{"compound": "SnSi2", "space_group": "Cm, No. 8", "system": "in the GeSi2 lattice", "method": "LDA", "electronic density of states near the Fermi level (within about 0.4 eV) [states/eV per atom]": 0.061}
{"compound": "ordered PtS0.5Se1.5", "space_group": "P1, No. 1", "method": "PBE+D3(BJ)", "electronic density of states near the Fermi level (within about 0.4 eV) [states/eV per atom]": 0.229, "energy relative to the Pm ordering [meV/atom]": 0.420}
{"compound": "ordered CoNiSi0.75Ge0.25", "space_group": "Pm, No. 6", "system": "-1% axial strain in the [010] direction", "method": "GGA-PBE", "electronic density of states near the Fermi level (within about 0.4 eV) [states/eV per atom]": 0.762, "energy relative to the unstrained structure [meV/atom]": 0.750, "uniaxial stress (tension positive) [GPa]": -2.271}
{"compound": "Li2TaO2", "space_group": "C2/m, No. 12", "system": "in the Li2VO2 lattice", "method": "GGA-PBE", "electronic density of states near the Fermi level (within about 0.4 eV) [states/eV per atom]": 0.208}
{"compound": "Ru2CoNiSi8", "space_group": "Cm", "system": "-1% uniaxial strain along [010]", "method": "GGA-PBE", "electronic density of states near the Fermi level (within about 0.4 eV) [states/eV per atom]": 0.293}
{"compound": "NiAu", "space_group": "P4/mmm", "system": "spins alternating (100) planes", "method": "r²SCAN+rVV10", "remark": "doubtful", "electronic density of states near the Fermi level (within about 0.4 eV) [states/eV per atom]": 1.074}
{"compound": "Li8RhO6", "space_group": "P63cm, No. 185", "method": "GGA-PBE", "remark": "doubtful: the k-mesh, or the interpolation on it, may be too coarse", "electronic density of states near the Fermi level (within about 0.4 eV) [states/eV per atom]": 0.113}
{"compound": "In2GaTe2S2", "space_group": "Pm, No. 6", "system": "uniaxially strained by +3% along [100], zero transverse strain", "method": "r²SCAN", "electronic density of states near the Fermi level (within about 0.4 eV) [states/eV per atom]": 0.236}
{"compound": "NbWTa2Ge8", "space_group": "Pmmm, No. 47", "method": "GGA-PBEsol", "electronic density of states near the Fermi level (within about 0.4 eV) [states/eV per atom]": 0.282}
{"compound": "ordered W0.5Mo0.5Al5", "space_group": "P312, No. 149", "system": "-0.5% axial strain in the [1-100] direction", "method": "LDA", "electronic density of states near the Fermi level (within about 0.4 eV) [states/eV per atom]": 0.195}
{"compound": "CrGa2O4", "space_group": "Fd-3m, No. 227", "method": "revPBE", "remark": "not the ground state; doubtful", "electronic density of states near the Fermi level (within about 0.4 eV) [states/eV per atom]": 0.481}
{"compound": "ZrW3O8", "space_group": "P-4m2, No. 115", "method": "GGA-PBEsol", "remark": "doubtful", "electronic density of states near the Fermi level (within about 0.4 eV) [states/eV per atom]": 0.408}
{"compound": "Hf3Nb2Mo3N8", "space_group": "Pm, No. 6", "system": "+3% axial strain in the [100] direction", "method": "rVV10", "electronic density of states near the Fermi level (within about 0.4 eV) [states/eV per atom]": 0.403}
{"compound": "NbSn3S8", "space_group": "Pm, No. 6", "method": "r²SCAN", "remark": "doubtful", "electronic density of states near the Fermi level (within about 0.4 eV) [states/eV per atom]": 0.169}
{"compound": "W3PtS8", "space_group": "P-6m2, No. 187", "method": "GFN1-xTB (tight binding)", "electronic density of states near the Fermi level (within about 0.4 eV) [states/eV per atom]": 0.315}
{"compound": "Nb3WO8", "space_group": "C2/m, No. 12", "system": "biaxially strained by -0.75% in the (001) plane", "method": "GGA-PBEsol", "electronic density of states near the Fermi level (within about 0.4 eV) [states/eV per atom]": 0.435, "energy relative to the unstrained structure [meV/atom]": 1.106, "average in-plane normal stress (+ tensile, − compressive) [GPa]": -2.128}